Computed values

formula	symmetry	case	method	remark	result
free-standing rock-salt (Fm-3m) GaN(100) slab with 4 cation layers	-	zero adsorbate coverage	r²SCAN+rVV10	not checked against measurements; the k-mesh can miss a band edge	average ionization potential of the two surfaces 4.82 eV; EA (average of both surfaces) 4.07 eV; computed band gap (counting any surface states) 0.75 eV
m-zirconia	-	substitutional Al on the Zr site (AlZr), charge -1, atom: O with 3 Zr at 2.06 to 2.12 Å, 2.8 Å from the defect	HSE06 ΔSCF on r²SCAN geometries	such values missed their lab check	O 1s BE shift referenced to the same crystallographic site in the pristine host -0.83 eV; O 1s core-level binding energy shift relative to the average over O sites in the perfect crystal -0.58 eV
the gas-phase reaction ZrCp(NMe2)3 + HF → ZrF(NMe2)3 + CpH	-	-	ωB97M(2)//PBE0-D3(BJ)	not checked against measurements; the barrier from the reactants' complex may be much higher	single-step enthalpy barrier at 298 K from separated reactants 41.5 kJ mol⁻¹
an isolated pair of neutral Cr and Pd atoms	-	lowest electronic state found, head-on collision, by centre-of-mass energy	scalar-relativistic CCSD(T)	not checked against measurements; less sure, as one determinant describes the pair poorly	r_min at 1 eV 1.786 Å; r_min at 3 eV 1.681 Å; r_min at 10 eV 1.501 Å
Sc/V co-doped tetragonal ZrO2 (P42/nmc) with 3.12% Sc and 3.12% V on the cation sites	-	no applied stress, one SQS realization with cell contents Zr30ScVO64	r²SCAN+rVV10	-	density 5.975 g cm⁻³; effective polar optical phonon frequency 227 1/cm
amorphous phase of In-Ga-Zn-O with 1:2:1 cation stoichiometry	-	O atom (bonded to 1 In, 1 Ga and 1 Zn; 3.70 Å from the defect) at an O vacancy (charge 0; the missing O was bonded to 3 In; nearest metals In at 1.8 Å, In at 2.0 Å, In at 2.6 Å, Ga at 3.4 Å and Ga at 4.0 Å)	LAK on r²SCAN geometries	such values missed their lab check; a learned potential made the glass; includes a lasting rearrangement of the glass	¹⁷O quadrupole coupling constant (C_Q) 4.62 MHz
hexagonal Na2CdSn	P6_3/mmc, no. 194	cell and coordinates from the r²SCAN meta-GGA	HSE06 + Boltzmann transport with a constant relaxation time	the same calculation in r2SCAN missed its lab check on Hall coefficients for a constant mean free path; its Fermi surface is small, so slight doping could change this greatly; so anisotropic that a polycrystal's value can lie far from the mean	295 K ordinary Hall coeff. (low field, B along a, − for electrons, + for holes) -894 ×10⁻¹⁰ m³/C; low-field ordinary Hall coeff. (295 K, B ∥ c, n-type negative) 678 ×10⁻¹⁰ m³/C; directionally averaged low-field Hall coefficient R0 at T = 295 K -370 ×10⁻¹⁰ m³/C
tetragonal niobium trialuminide (Al3Nb)	I4/mmm, no. 139	Al antisite on the Nb site (AlNb), tetragonal D0_22-ordered, space group I4/mmm (No. 139)	r²SCAN + dilute-defect thermodynamics	not checked against measurements	apparent defect formation energy at 300 °C, stoichiometric composition 2.89 eV; apparent activation energy of defect formation at 300 °C for a 0.2 at.% Al excess 0.41 eV; apparent activation energy of defect formation at 300 °C for a 0.2 at.% Nb excess 4.76 eV
gaseous AlMeBr	-	name: bromo(methyl)aluminium	ωB97X-D3(BJ)	-	Al partial atomic charge (Hirshfeld) 0.37 e; Hirshfeld partial charge on the methyl (Me) ligand -0.15 e; Br partial atomic charge (Hirshfeld) -0.22 e; Al Hirshfeld spin population 0.76; Hirshfeld spin population on the methyl ligand 0.15; Br Hirshfeld spin population 0.10
polar orthorhombic Hf0.5Zr0.5O2 (space group 29) with cation-site Gd at 6.25% and compensating O vacancies on 1.56% of the O sublattice	-	film orientation (111), +2% biaxial strain, single quasi-random Hf15Zr15Gd2O63 supercell, lowest unconstrained path located for switching 32 formula units	DFT (PBEsol)	not checked against measurements	polarization reversal barrier 16.9 meV per formula unit
gas-phase reaction LiCl → Li + Cl	-	-	PBE0-D3(BJ)	not checked against measurements	bond dissociation enthalpy at 298 K 451.0 kJ mol⁻¹; reaction entropy change at 298 K, 1 bar 91 J/(mol K)
α-quartz SiO2(0001) with 9.7 geminal silanols per nm²	-	C atom (in C12H31N4W; bonded to 3 H and N; C-N 1.45 Å; one of 2 alike) of reacted W(NtBu)2(NMe2)2 (turned into C12H31N4W (with H from the slab, on O)), coverage 0.70 per nm²	r²SCAN+rVV10	other products may be lower	smallest bond length d(C–H) 1.09 Å; max. C-H bond distance 1.10 Å; height z (z = 0 at the top heavy atom of the adsorbate-free surface) 2.8 Å
(Mg, Si)-codoped w-AlN with Mg on 16.7% and Si on 16.7% of cation sites	-	(0001) film, biaxial strain ε = -3%, one quasi-random cation arrangement in an Al32Mg8Si8N48 cell	DFT (PBEsol)	the same calculation in r2SCAN+rVV10 missed its lab check	kt² 2.8 %
aluminum arsenide (AlAs)	-	substitutional Ga on the Al site (GaAl), defect conc. 1E20/cm³, charge 0	PBEsol (partly with r²SCAN force constants) + T-matrix and Boltzmann transport	the same calculation in r2SCAN missed its lab check	average rate of phonon scattering by defects at 0.5 THz 0.0069 ns⁻¹; average rate of phonon scattering by defects at 1 THz 0.15 ns⁻¹; average rate of phonon scattering by defects at 1.5 THz 1.3 ns⁻¹; average rate of phonon scattering by defects at 2 THz 14 ns⁻¹; average rate of phonon scattering by defects at 3 THz 19 ns⁻¹; average rate of phonon scattering by defects at 4 THz 13 ns⁻¹
gaseous nPrSH	-	name: 1-propanethiol	ωB97M-V//ωB97X-D3(BJ)	-	cation energy change on optimisation from the neutral molecule's geometry -0.07 eV
one Ti atom on free-standing pristine monolayer 1H-TaS2	-	where it lands	rev-vdW-DF2	-	Bader charge on the Ti atom 1.35 e; Hirshfeld magnetic moment of Ti 0.00 μB; total spin magnetic moment 0 μB; shortest titanium–sulfur distance 2.23 Å; shortest titanium–tantalum distance 2.97 Å
clean (100)-oriented TiN surface	-	surface Ti atom (bonded to 5 N, and to N of the adsorbate; 0.2 Å above the adsorbate-free surface's top heavy atom) beside the adsorbed product of the step Hf(NMe2)4 → Hf(NMe2)3* + NMe2*, at a coverage of 0.86/nm²	PBEsol ΔSCF on r²SCAN+rVV10 geometries	its lab check passed, but had no case like this; the program warned about the relaxation's electronic state; its calibration, in a metal, may not carry over; the product may have lower forms	Ti 2p3/2 BE (vs. EF, one-point calibration to experiment) 455.16 eV
gaseous ZrCl4(AsH3)	-	name: (arsine)tetrachlorozirconium	ωB97X-D3(BJ)	-	minimum Zr–Cl distance between central atom and ligand 2.333 Å; longest center-to-ligand Zr–Cl distance 2.345 Å; Zr–As separation 2.878 Å; min ∠As-Zr-Cl 79 °; max. bond angle As-Zr-Cl 180 °; min ∠Cl-Zr-Cl 100 °
rhombohedral LuMo6Se8	R-3, no. 148	cell and coordinates from the r²SCAN meta-GGA	r²SCAN with spin–orbit coupling + Boltzmann transport with a constant mean free path	not checked against measurements	orbital contribution to the transverse MR ratio (3-axis avg., B·λ = 100 T·nm) 1.0 %; orbital contribution to the transverse MR ratio (3-axis avg., B·λ = 1000 T·nm) 36 %; ordinary (orbital) longitudinal magnetoresistance averaged over three axes at a field–mean-free-path product of 100 T nm 0.64 %; ordinary (orbital) longitudinal magnetoresistance averaged over three axes at a field–mean-free-path product of 1000 T nm 25 %
monoclinic IGZO (InGaZnO4)	P2/m, no. 10	substitutional Hg on the Ga site (HgGa), cation-ordered structure, total magnetic moment 1 μB for q = 0 and 0 μB for q = -1	HISS	this method missed its lab check	(0/-) CTL above the VBM 1.53 eV; (0/-) CTL below the CBM 2.52 eV
hydroxylated MgO(111) substrate with 13.1 × 10¹⁴ bridging OH groups/cm²	-	C atom (in C2H5S, which has no bond to the surface; bonded to 3 H and C) of the adsorbed product of the step OH* + EtSH → SEt* + H2O, at a coverage of 1.09/nm²	r²SCAN on r²SCAN+rVV10 geometries	the product may have lower forms	ground-state QTAIM charge of C 0.08 e; QTAIM charge of C in the presence of the core hole, including the hole's charge -1.07 e; Bader electrons gained by the adsorbate upon core-hole creation (overestimates the charge transfer) 0.11
LaOs4B4	P42/n	r2SCAN structure	PBEsol + Boltzmann transport with a constant mean free path	the same calculation in r2SCAN missed its lab check	295 K ordinary Hall coeff. (low field, B along a, − for electrons, + for holes) 3.84 ×10⁻¹⁰ m³/C; low-field ordinary Hall coeff. (295 K, B ∥ c, n-type negative) 1.59 ×10⁻¹⁰ m³/C; directionally averaged low-field Hall coefficient R0 at T = 295 K 3.09 ×10⁻¹⁰ m³/C
gas-phase dissociative electron attachment e⁻ + Hf(SiMe3)(OMe)3 → Hf(SiMe3)(OMe)2⁻ + OCH3	-	-	r²SCAN-D4//ωB97X-D3(BJ)	not checked against measurements	thermochemical threshold Eth(0 K) 4.98 eV
SiMe2(NMe2)2 adsorbed on W(110), with half a layer of O in threefold hollows (2×1)	-	not dissociated, surface concentration 0.88E14 cm-2	r²SCAN+rVV10	-	q_ads (Bader, net) 0.27 e; ΔΦ -1.32 eV
amorphous Ga-Zn-O with Ga:Zn = 5:1	-	Zn atom (bonded to 3 O; to 4 O without the defect; 3.40 Å from the defect) at an O vacancy holding two H (charge 0; as two H on metals; the missing O was bonded to 3 Ga; nearest metals Ga at 1.6 Å, Ga at 2.0 Å, Ga at 2.1 Å, Ga at 3.5 Å and Ga at 3.5 Å)	r2SCAN meta-GGA	such values missed their lab check; a learned potential made the glass	C_Q(⁶⁷Zn) 46.5 MHz; quadrupolar asymmetry 0.10
amorphous Ga-Zn oxide (Ga:Zn = 1:2)	-	O atom (neighbours Ga at 1.86 Å (which has 4 O), Zn at 1.95 Å (4 O), Zn at 1.97 Å (4 O), Zn at 2.20 Å (4 O)), defect-free, quenched sample 2	r²SCAN ΔSCF	not checked against measurements; a learned potential made the glass	O 1s chemical shift in binding energy, referenced to the average of all O sites in the defect-free film 0.36 eV
attack of an F⁻ ion on GeH(GeH3)(OH)–H (a cluster mimicking germanium) with Ge–H bond cleavage under aqueous conditions	-	3 additional explicit water molecules, 1 M etchant, associative mechanism	ωB97M-V/C-PCM//B3LYP-D4	this method missed its lab check; in ωB97M-V/SMD it lies below a neighboring minimum, so is no barrier from that side	free energy of the H-transfer transition state TS3 relative to the isolated reactants at 25 °C 135.3 kJ mol⁻¹
an O vacancy with 2 N in place of 2 O beside it near the interface of amorphous HfO2 on amorphous In2O3	-	2.4 Å into the amorphous In2O3 from interface 1	HSE06 hybrid DFT	one site in one model; this method missed its lab check	isotropic 14N hyperfine parameter at the most spin-polarized atom in charge state +3 25.4 MHz
a free-standing (-111) film of 8 cation layers cut from monoclinic (P21/c) Hf0.5Zr0.5O2	-	Hf and Zr in alternate planes, with 4 H2O taken up on each face per 44 Å² cell	one-shot HSE06 on r²SCAN+rVV10 orbitals and geometries	not checked against measurements; some molecules are loosely bound and turn easily; sensitive to the arrangement of H	ionization energy shift with respect to the bare film (referenced to the bulk band edge, average of both faces) -1.67 eV
amorphous phase of In-Ga-Zn-O with 2:3:1 cation stoichiometry	-	Ga atom (bonded to 4 O; 3.72 Å from the defect) at interstitial H (charge -1; as H on metal; nearest metals Ga at 1.6 Å, Zn at 1.7 Å, Ga at 2.5 Å, Ga at 3.0 Å and In at 3.0 Å)	r2SCAN meta-GGA	such values missed their lab check; a learned potential made the glass; usually not the lowest form at this charge; includes a lasting rearrangement of the glass	NQCC C_Q for Ga-71 16.9 MHz; quadrupolar asymmetry 0.63
CH3C(O)2CHC(C)O* + O* → CH3C(O)2CC(C)O* + OH* on Mo(110)	-	-	r²SCAN+rVV10//rev-vdW-DF2	the same calculation in rev-vdW-DF2 missed its lab check	transition-state energy relative to the separately adsorbed reactants 2.09 eV
clean Si(100)-p(2×2) surface with asymmetric dimers	-	S atom (bonded to C, and to Si of the surface) of intact adsorbed COS, at a coverage of 0.85/nm²	HSE06 ΔSCF on r²SCAN+rVV10 geometries	not checked against measurements; partly dissociated, with a bond stretched by over 18%	S 2p3/2 XPS chemical shift referenced to the S atom bonded to C in the free COS molecule -3.93 eV